- SiTe2, sheet: PBE+SOC DOS within ~0.2 eV of E_F 0.471 states/eV per atom
- ScGaAl2As4 (space group #123): GGA-PBE DOS within ~0.2 eV of E_F 0.335 states/eV per atom
- bcc K, under 4 GPa pressure: r²SCAN DOS within ~0.2 eV of E_F 0.630 states/eV per atom, mean Fermi speed 8.504 10⁵ m/s, isotropically averaged Drude plasma energy 4.924 eV, direction-averaged resistivity scaling figure of merit (ρ_0λ) 16.74 10⁻¹⁶ Ω m²; vs observed: K (Im-3m) at ambient pressure: plasma energy 3.9 eV
- TiRuNiGa (space group #99): GGA-PBEsol DOS within ~0.2 eV of E_F 0.387 states/eV per atom
- MnCoAlSi (space group #216), uniaxial [111] strain of +0.75%: optB88-vdW (remark: doubtful) DOS within ~0.2 eV of E_F 0.686 states/eV per atom
- TaSi2CGe2 (space group P3m1): WC (remark: doubtful: the cell's symmetry or starting geometry may have kept it from a lower structure) DOS within ~0.2 eV of E_F 0.347 states/eV per atom
- AuSbH4 (space group #65), under 4.5 GPa pressure: optB88-vdW (remark: doubtful: the k-mesh, or the interpolation on it, may be too coarse) DOS within ~0.2 eV of E_F 0.187 states/eV per atom
- L21 TbAu2In: GGA-PBEsol DOS within ~0.2 eV of E_F 2.104 states/eV per atom, mean Fermi speed 1.739 10⁵ m/s, spin polarization P close to the Fermi level -79.48 %, largest single-site spin moment (m_max) 5.747 Bohr magnetons
- TiNbSi4 (space group #22), (010) biaxial strain, ε = -1.2%: GGA-PBE DOS within ~0.2 eV of E_F 0.261 states/eV per atom, ΔE vs. the undeformed cell 6.477 meV per atom, average of the two in-plane principal stresses (tension taken as positive) -5.933 GPa
- Zr2TiN3 (space group #164), (0001) biaxial strain, ε = -0.5%: GGA-PBEsol DOS within ~0.2 eV of E_F 0.340 states/eV per atom, ΔE vs. the undeformed cell 0.792 meV per atom, average of the two in-plane principal stresses (tension taken as positive) -2.270 GPa
- CuS (space group #131), uniaxial [100] strain of +1.6%: GGA-PBEsol DOS within ~0.2 eV of E_F 0.380 states/eV per atom, mean Fermi speed 6.400 10⁵ m/s, ΔE vs. the undeformed cell 0.753 meV per atom
- BaSrIrO4 (space group #107), (001) biaxial strain, ε = -2%: GGA-PBEsol DOS within ~0.2 eV of E_F 0.502 states/eV per atom, ΔE vs. the undeformed cell 13.17 meV per atom, average of the two in-plane principal stresses (tension taken as positive) -7.589 GPa
- Na2CdGe (space group #216), keeping the Na2CdPb lattice: PBE+SOC DOS within ~0.2 eV of E_F 0.207 states/eV per atom, mean Fermi speed 5.480 10⁵ m/s
- Au2CuClBr2 (space group #156), keeping the Ag2CuClBr2 lattice: GGA-PBE (remark: doubtful) DOS within ~0.2 eV of E_F 0.299 states/eV per atom
- MgAl3 (space group #65): WC DOS within ~0.2 eV of E_F 0.373 states/eV per atom, polycrystalline shear modulus in the Voigt-Reuss-Hill approximation 35.05 GPa, Hill Young's modulus E_H 89.57 GPa, Hill-averaged Poisson ratio 0.278, polycrystalline longitudinal sound velocity 6.793 km/s, polycrystalline transverse sound velocity 3.767 km/s
- Pt7Rh (space group #38), keeping the Ru7Rh lattice: GGA-PBEsol DOS within ~0.2 eV of E_F 1.816 states/eV per atom